Ru(dmbd)(CO)3* → Ru(CO)3* + dmbd* step on a ruthenium(10-15) surface precovered with 5.9 CO per nm², 1.69 nm² cell, dmbd: 2,3-dimethylbutadiene
functional: harmonic transition-state theory on r²SCAN+rVV10//rev-vdW-DF2
remark: the same calculation in rev-vdW-DF2 missed its lab check on clean surfaces' barriers; no saddle was found on the path; may be too fast, as any rise to the separated fragments isn't counted
base-10 logarithm of the forward reaction rate constant in s⁻¹ at 200 °C: 1.7
base-10 logarithm of the forward reaction rate constant in s⁻¹ at 300 °C: 4.1
base-10 logarithm of the forward reaction rate constant in s⁻¹ at 400 °C: 5.7

the reaction cyclo[CCHCH(O)CHCH]* + O* → cyclo[CCCHCH(O)CH]* + OH* on Rh(100)
functional: harmonic transition-state theory on rev-vdW-DF2
remark: this method missed its lab check on barriers
log10 of the forward rate constant in site⁻¹ s⁻¹ at 200 °C and unit coverages: 1.3
log10 of the forward rate constant in site⁻¹ s⁻¹ at 300 °C and unit coverages: 3.3
log10 of the forward rate constant in site⁻¹ s⁻¹ at 400 °C and unit coverages: 4.7
log10 of the backward rate constant in site⁻¹ s⁻¹ at 300 °C and unit coverages: 4.3

reaction Ni(CH2CHCH2)(Cp)* → Ni(CH2CHCH2)* + (Cp)* on Al/Ni-terminated NiAl(110) precovered with 2.1 CH3CH(CH2)CH3 per nm², supercell area of 0.94 nm²
functional: harmonic transition-state theory on r²SCAN+rVV10//rev-vdW-DF2
remark: the same calculation in rev-vdW-DF2 missed its lab check on clean surfaces' barriers; DFT didn't follow the whole path; may be too fast, as any rise to the separated fragments isn't counted
base-10 logarithm of the forward reaction rate constant in s⁻¹ at 200 °C: 3.0
base-10 logarithm of the forward reaction rate constant in s⁻¹ at 300 °C: 4.6
base-10 logarithm of the forward reaction rate constant in s⁻¹ at 400 °C: 5.8
log10 of the reactive sticking probability at 300 °C, assuming no blocking by the layer: -5.5

HfNCl3* + H* -> HfNCl2* + HCl* on Hf/N-terminated HfN (100)
functional: harmonic transition-state theory on r²SCAN+rVV10//rev-vdW-DF2
remark: the same calculation in rev-vdW-DF2 missed its lab check on barriers; freeing the products takes more than this barrier; a much lower path may exist; the path's real top is probably higher; only an estimate, as no saddle converged; a reactant or product has no intact minimum
log10 of the forward rate constant in site⁻¹ s⁻¹ at 200 °C and unit coverages: -20.2
log10 of the forward rate constant in site⁻¹ s⁻¹ at 300 °C and unit coverages: -14.3
log10 of the forward rate constant in site⁻¹ s⁻¹ at 400 °C and unit coverages: -10.2

CH3CHCHC(CH3)O* → CH3CCHC(CH3)O* + H* on Co/Si-terminated CoSi2(110)
functional: harmonic transition-state theory on rev-vdW-DF2
remark: this method missed its lab check on barriers
base-10 logarithm of the forward reaction rate constant in s⁻¹ at 200 °C: 4.8
base-10 logarithm of the forward reaction rate constant in s⁻¹ at 300 °C: 6.3
base-10 logarithm of the forward reaction rate constant in s⁻¹ at 400 °C: 7.4
log10 of the backward rate constant in site⁻¹ s⁻¹ at 300 °C and unit coverages: 6.6
log₁₀ of the surface reaction probability per collision from the gas phase at 300 °C: 0.0

the reaction IrF6* + B* → IrF5* + BF* on Ir(111) precovered with 21.3 B per nm², 1.03 nm² cell
functional: harmonic transition-state theory on RPBE//rev-vdW-DF2
remark: the surface itself rearranges; an adsorbed state may be short-lived; the search may have missed a lower arrangement of the layer; the barrier may be too low, as DFT didn't follow the whole path; only an estimate, as no saddle converged; may be too fast, as any rise to the separated fragments isn't counted
log10 of the forward rate constant in site⁻¹ s⁻¹ at 200 °C and unit coverages: -5.9
log10 of the forward rate constant in site⁻¹ s⁻¹ at 300 °C and unit coverages: -2.8
log10 of the forward rate constant in site⁻¹ s⁻¹ at 400 °C and unit coverages: -0.6

reaction Mo((CH3)3CN)2(N(CH3)2)2* + H* → Mo((CH3)3CN)2(N(CH3)2)* + HN(CH3)2* on Mo(321) precovered with 7.8 H per nm², supercell area of 1.67 nm²
functional: harmonic transition-state theory on r²SCAN+rVV10//rev-vdW-DF2
remark: the same calculation in rev-vdW-DF2 missed its lab check on clean surfaces' barriers; the barrier may be too low, as DFT didn't follow the whole path; DFT didn't follow the whole path; may be too fast, as any rise to the separated fragments isn't counted
log10 of the forward rate constant in site⁻¹ s⁻¹ at 200 °C and unit coverages: -3.0
log10 of the forward rate constant in site⁻¹ s⁻¹ at 300 °C and unit coverages: -0.1
log10 of the forward rate constant in site⁻¹ s⁻¹ at 400 °C and unit coverages: 1.9

Al(CH3CH(CH2)CH3)Cl* → AlCl* + CH3CH(CH2)CH3* on the Al-terminated Ni2Al3(10-11) surface
functional: harmonic transition-state theory on rev-vdW-DF2
remark: this method missed its lab check on barriers; the barrier may be too low, as DFT didn't follow the whole path
base-10 logarithm of the forward reaction rate constant in s⁻¹ at 200 °C: 8.0
base-10 logarithm of the forward reaction rate constant in s⁻¹ at 300 °C: 8.7
base-10 logarithm of the forward reaction rate constant in s⁻¹ at 400 °C: 9.3
log10 of the backward rate constant in site⁻¹ s⁻¹ at 300 °C and unit coverages: 4.9

reaction Co(iPr-amd)2* → Co(CH3CH(CH3)NC(CH3)NC(CH3)CH3)(iPr-amd)* + H* on Co/Si-terminated CoSi(100) precovered with 10.2 H per nm², 1.56 nm² cell, iPr-amd: N,N'-diisopropylacetamidinate
functional: harmonic transition-state theory on RPBE//rev-vdW-DF2
remark: close to its periodic image, so may depend on the cell's size; the barrier may be far too high, as the path may not begin at the reactant's lowest pose; may be too fast, as any rise to the separated fragments isn't counted; may be bound too weakly, as this method favours another spin; the reactant is unbound in this method, so this means little
base-10 logarithm of the forward reaction rate constant in s⁻¹ at 200 °C: 5.8
base-10 logarithm of the forward reaction rate constant in s⁻¹ at 300 °C: 7.1
base-10 logarithm of the forward reaction rate constant in s⁻¹ at 400 °C: 8.0

reaction MeCpH* → (MeCp)* + H* on Al-terminated D023-ZrAl3(110), MeCpH: 1-methylcyclopentadiene
functional: harmonic transition-state theory on RPBE//rev-vdW-DF2
base-10 logarithm of the forward reaction rate constant in s⁻¹ at 200 °C: 5.8
base-10 logarithm of the forward reaction rate constant in s⁻¹ at 300 °C: 7.2
base-10 logarithm of the forward reaction rate constant in s⁻¹ at 400 °C: 8.3
log10 of the backward rate constant in site⁻¹ s⁻¹ at 300 °C and unit coverages: 2.2
log₁₀ of the surface reaction probability per collision from the gas phase at 300 °C: -9.6

reaction H2* → 2 H* on Al-terminated θ-CuAl2(001) precovered with 4.8 N(CH3)2 per nm², supercell area of 1.46 nm²
functional: harmonic transition-state theory on optB88-vdW//rev-vdW-DF2
remark: the same calculation in rev-vdW-DF2 missed its lab check on clean surfaces' barriers; the surface itself rearranges; the search may have missed a lower arrangement of the layer
base-10 logarithm of the forward reaction rate constant in s⁻¹ at 200 °C: 0.7
base-10 logarithm of the forward reaction rate constant in s⁻¹ at 300 °C: 2.3
base-10 logarithm of the forward reaction rate constant in s⁻¹ at 400 °C: 3.4
log10 of the backward rate constant in site⁻¹ s⁻¹ at 300 °C and unit coverages: 4.4
log10 of the reactive sticking probability at 300 °C, assuming no blocking by the layer: -9.5

elementary step *RuCl4 + *Al → *RuCl3 + *AlCl on the Al–Ru-terminated (110) surface of RuAl
functional: harmonic transition-state theory on r²SCAN+rVV10//rev-vdW-DF2
remark: the same calculation in rev-vdW-DF2 missed its lab check on barriers; the slab's lower magnetic state isn't used
log10 of the forward rate constant in site⁻¹ s⁻¹ at 200 °C and unit coverages: 6.9
log10 of the forward rate constant in site⁻¹ s⁻¹ at 300 °C and unit coverages: 8.1
log10 of the forward rate constant in site⁻¹ s⁻¹ at 400 °C and unit coverages: 8.9
log10 of the backward rate constant in site⁻¹ s⁻¹ at 300 °C and unit coverages: 6.2